Computed values

Q: What does DFT-r2SCAN give for TlCuSc2Se4 (space group R3m)?
A: The density is 5.94 g/cm³, the energy above competing phases is 11 meV/atom and the cohesive energy is 4.38 eV/atom.

Task: estimate the DFT-r2SCAN result for As₂CeCu (space group No. 129).
Answer: density 7.38 g/cm³, energy above competing phases -36 meV/atom, cohesive energy 4.36 eV/atom and states at Fermi level 0.81 per eV per atom

Q: What does DFT-r2SCAN give for BaCa₂FKSb₂ (space group No. 63)?
A: The density is 3.97 g/cm³, the energy above competing phases is 9 meV/atom and the cohesive energy is 3.66 eV/atom.

Q: What does DFT-r2SCAN give for Bi₆NiRh (space group No. 26)?
A: The density is 10.57 g/cm³, the energy above competing phases is 38 meV/atom, the cohesive energy is 3.02 eV/atom and the states at Fermi level is 0.38 per eV per atom.

Q: What does DFT-PBEsol give for Ga₂LaNi (space group No. 63)?
A: The density is 7.49 g/cm³ and the states at Fermi level is 0.54 per eV per atom.

Task: estimate the DFT-r2SCAN result for RbNaPd4P4 (space group Amm2).
Answer: density 5.04 g/cm³, energy above competing phases 51 meV/atom, cohesive energy 3.71 eV/atom and states at Fermi level 0.24 per eV per atom

Q: What does r²SCAN+rVV10 give for AlTeZr (space group No. 139)?
A: The density is 6.19 g/cm³, the energy above competing phases is 157 meV/atom, the cohesive energy is 4.76 eV/atom and the states at Fermi level is 0.39 per eV per atom.

Task: estimate the DFT-PBE result for La₅Sn₃ (space group No. 140).
Answer: density 6.67 g/cm³, cohesive energy 4.54 eV/atom and states at Fermi level 1.37 per eV per atom

Task: estimate the DFT-r2SCAN result for NaYTiO4 (space group Pnma).
Answer: density 3.74 g/cm³ and cohesive energy 6.30 eV/atom

Task: estimate the DFT-r2SCAN result for SD-Li₂NO₂P.
Answer: density 2.64 g/cm³, energy above competing phases -7 meV/atom and cohesive energy 4.89 eV/atom

Task: estimate the r²SCAN+rVV10 result for Ag₃Ba₄F₁₁ (space group No. 160).
Answer: density 5.30 g/cm³, energy above competing phases 65 meV/atom and cohesive energy 4.70 eV/atom

Q: What does r²SCAN+rVV10 give for NaNiSi (space group P4/nmm)?
A: The density is 3.50 g/cm³, the energy above competing phases is 102 meV/atom, the cohesive energy is 3.84 eV/atom and the states at Fermi level is 0.32 per eV per atom.

In experiments on AlGeMn (P4/nmm), the density is 5.65 g/cm³ (tetragonal).
Task: estimate the DFT-r2SCAN result for Cu2Sb-type AlGeMn.
Answer: density 5.76 g/cm³, energy above competing phases 20 meV/atom, cohesive energy 3.76 eV/atom and states at Fermi level 0.31 per eV per atom

Q: What does DFT-r2SCAN give for N₂NaRe (space group No. 160)?
A: The density is 9.38 g/cm³ and the cohesive energy is 5.03 eV/atom.

Q: What does r²SCAN+rVV10 give for CeNSbSe₂ (space group No. 129)?
A: The density is 6.29 g/cm³, the energy above competing phases is 59 meV/atom, the cohesive energy is 4.58 eV/atom and the states at Fermi level is 0.01 per eV per atom.

Task: estimate the DFT-PBEsol result for PaTe2 (space group P-3m1).
Answer: density 7.80 g/cm³ and states at Fermi level 1.63 per eV per atom

Task: estimate the DFT-r2SCAN result for Bi2Hf4N3 (space group P-3m1).
Answer: density 12.62 g/cm³, cohesive energy 6.20 eV/atom and states at Fermi level 0.33 per eV per atom

Q: What does r²SCAN+rVV10 give for Mo₃Se₈W (space group No. 194)?
A: The density is 7.39 g/cm³, the energy above competing phases is -1 meV/atom and the cohesive energy is 4.72 eV/atom.

When LaSe (Fm-3m) is measured, the cohesive energy is 1062 kJ/mol, or 5.503 eV per atom (extrapolated to 0 K from high temperature, Knudsen effusion mass spectrometry).
Q: What does r²SCAN+rVV10 give for rock-salt LaSe (space group Fm-3m)?
A: The density is 6.44 g/cm³, the energy above competing phases is -128 meV/atom, the cohesive energy is 5.74 eV/atom and the states at Fermi level is 0.62 per eV per atom.

Task: estimate the DFT-r2SCAN result for TlAlCr2O8 (space group C2/m).
Answer: density 4.29 g/cm³, energy above competing phases -40 meV/atom and cohesive energy 5.00 eV/atom

Experiment gives F6K2Si (Fm-3m) a density of 2.665 g/cm³ (hieratite, synthetic).
Q: What does DFT-r2SCAN give for cubic F₆K₂Si (space group No. 225)?
A: The density is 2.82 g/cm³, the energy above competing phases is -73 meV/atom and the cohesive energy is 4.71 eV/atom.

Q: What does DFT-r2SCAN give for CdGeS₃ (space group No. 9)?
A: The density is 4.02 g/cm³, the energy above competing phases is 35 meV/atom and the cohesive energy is 3.30 eV/atom.

Q: What does DFT-r2SCAN give for NbPd₈Ti (space group No. 38)?
A: The density is 10.96 g/cm³, the energy above competing phases is 7 meV/atom, the cohesive energy is 4.86 eV/atom and the states at Fermi level is 0.40 per eV per atom.

Task: estimate the DFT-r2SCAN result for Li2MgPb (space group Fm-3m).
Answer: density 5.26 g/cm³, energy above competing phases 34 meV/atom, cohesive energy 2.23 eV/atom and states at Fermi level 0.22 per eV per atom

Q: What does DFT-r2SCAN give for BaO₅PdSr₂ (space group No. 71)?
A: The density is 6.03 g/cm³, the energy above competing phases is 28 meV/atom, the cohesive energy is 4.91 eV/atom and the states at Fermi level is 0.12 per eV per atom.

Task: estimate the r²SCAN+rVV10 result for TlBi2O4Cl (space group P4/mmm).
Answer: density 9.08 g/cm³, energy above competing phases -16 meV/atom and cohesive energy 3.79 eV/atom

Q: What does DFT-r2SCAN give for Er₂Ru₂Tl (space group No. 65)?
A: The density is 10.98 g/cm³, the energy above competing phases is 91 meV/atom and the states at Fermi level is 0.69 per eV per atom.

Q: What does r²SCAN+rVV10 give for GdIO (space group No. 129)?
A: The density is 6.90 g/cm³, the energy above competing phases is -192 meV/atom and the cohesive energy is 5.86 eV/atom.

When BiTh2N2 (I4/mmm) is measured, the density is 10.3 g/cm³ (U2N2Sb type, body-centered tetragonal, X-ray density).
Q: What does r²SCAN+rVV10 give for BiTh2N2 (space group I4/mmm)?
A: The density is 10.10 g/cm³, the cohesive energy is 6.76 eV/atom and the states at Fermi level is 0.16 per eV per atom.

Task: estimate the r²SCAN+rVV10 result for HfGe2N4 (space group R-3m) (no spin).
Answer: density 7.60 g/cm³ and cohesive energy 5.59 eV/atom

Q: What does DFT-r2SCAN give for EuFGe (space group No. 166)?
A: The density is 6.66 g/cm³, the cohesive energy is 4.63 eV/atom and the states at Fermi level is 0.03 per eV per atom.

Experiment gives BPt (P63/mmc) a density of 17.25 g/cm³ (hexagonal, theoretical density).
Task: estimate the DFT-PBE result for BPt (space group No. 194).
Answer: density 15.33 g/cm³, energy above competing phases 258 meV/atom, cohesive energy 5.83 eV/atom and states at Fermi level 0.47 per eV per atom